First-principles data

1. LaRuSn (001) surface [C2/m], 5.0 Å film: BLYP (remark: doubtful: it includes the strain energy of another functional's geometry) specific surface energy 0.53 J/m²
2. β-HCoO$_{2}$ (11$\bar{2}$0) surface, 11.4 Å film: DFT (r2SCAN) specific surface energy 1.79 J/m²
3. Cd2ZnS2Te [Imm2]: PET-MAD-S 1.6 (machine-learned potential) (remark: without LO-TO splitting) top zone-centre optical mode 285 cm^-1
4. CoCu$_{5}$Al [I4mm]: SevenNet-0 (machine-learned potential) min. optical phonon freq. at Γ (imag. as negative) 72.55 cm^-1
5. Ti$_{2}$Ir$_{2}$Co$_{2}$ZnAl [P$\bar{4}$m2], neutral iridium-on-titanium antisite defect (IrTi) (site 2 of 2), 32-atom cell: DFT-PBEsol density of states within about 0.4 eV of the Fermi energy 0.524 states/eV per atom, spin polarization around the Fermi energy 24.47 %, cell spin magnetic moment 5.037 Bohr magnetons, largest local magnetic moment (spin contribution) 0.826 Bohr magnetons
6. ordered Cd$_{0.375}$Hg$_{0.625}$Se [Pm], cadmium-site zinc (ZnCd) (site 1 of 3), 1 in 6: DFT (r2SCAN) lattice parameter along the a axis 7.512 Å, cell parameter along the b axis 4.338 Å, unit-cell edge length c 14.40 Å, mean dopant-site bond length (CN = 4) 2.495 Å, change in average atomic volume -1.448 %
7. HfPdCuGa (110) surface [F$\bar{4}$3m], 8.8 Å film: hybrid DFT (HSE06) calculated bandgap 0.00 eV
8. B2 ScZn: DFT (r2SCAN) density of states within about 0.4 eV of the Fermi energy 0.738 states/eV per atom
9. Sr$_{2}$CN$_{2}$F$_{2}$ (11$\bar{2}$0) surface [P$\bar{3}$m1], 4.0 Å film: optB88-vdW (remark: doubtful: it includes the strain energy of another functional's geometry) specific surface energy 0.67 J/m²
10. Cu$_{3}$AsS$_{4}$ [P$\bar{4}$3m]: r2SCAN+SOC density of states within about 0.4 eV of the Fermi energy 0.357 states/eV per atom
11. AgNCO [P2$_{1}$/m], silver-site mercury (HgAg), 1 in 8: rVV10 substitutional energy 0.94 eV
12. PdCuSn$_{2}$ [P$\bar{3}$m1], neutral copper-on-palladium antisite defect (CuPd), 36-atom cell, from the pure elements: MACE-MPA-0 (machine-learned potential) ΔE$_{f}$ 1.01 eV